Formula; Space group; Case; Functional; Remark; Result
PdNi; P3m1; -; r²SCAN; -; magnetic moment 0.54 μB per atom
MgY3O; R-3m; Pb substituting for Mg (Pb_Mg), substituted fraction x = 1/7; GGA-PBEsol; -; substitution energy E_sub -1.51 eV
TiMo; Pmmn; (001) surface plane, film thickness 8.9 Å; r²SCAN; -; computed energy gap 0.00 eV
HgZn4S3Te2; R3m; (11-20) surface, 4.1 Å film; SevenNet-l3i5 (machine-learned potential); -; specific surface energy 0.12 J/m2
Pb3Sn2HgTe6; Pm; neutral H interstitial (H_i), relative to the pure elements, supercell of 24 atoms; r²SCAN; doubtful: it includes the strain energy of another functional's geometry; energy of formation 1.37 eV
CsKNiCl5; Imm2; -; r²SCAN; -; magnetic moment 0.12 μB per atom
Ba3SrO4; Cmmm; -; GGA-PBEsol; -; Debye temperature ΘD from the average sound velocity 323.8 K
RuGaO4; -; slab model of the (001) surface, approximately 8 Å in thickness, {101}-oriented in the parent tetragonal frame, sulfur in place of the outermost oxygen; r²SCAN; -; computed energy gap 0.00 eV
CoTeBr; Pmmn; -; PBEsol+DMFT; -; computed energy gap 0.00 eV
RbIF; I4/mmm; -; HISS+SOC; -; computed direct band gap 2.708 eV
YAlGe; I4/mmm; Hf substituting for Y, 1 in 10; HSE; -; density of electronic states g(E) within roughly 0.4 eV on either side of the Fermi level 0.347 states/eV per atom
CaPtNiGe2; F222; -; HSE12; -; computed energy gap 0.00 eV
Pb2ZrNbO6; R3m; In substituting for Pb (In_Pb) (site 1 of 2), substituted fraction x = 1/8; r²SCAN; -; density of electronic states g(E) within roughly 0.4 eV on either side of the Fermi level 0.312 states/eV per atom
Na2Li2PbSb2; R-3m; (10-11) surface plane, film thickness 8.4 Å; GGA-PBEsol; -; conduction band minimum below the vacuum level 3.31 eV
AuAsTe; Pca2_1; neutral missing Te atom (V_Te), 24-atom supercell; r²SCAN+D3(BJ); -; "mean outward displacement of first-shell atoms from the defect site -0.096 Å; maximum atomic displacement in the host lattice 0.397 Å"
Pt2AgB; P2_1/m; (110) surface plane, film thickness 12.5 Å; HSEsol; -; computed energy gap 0.00 eV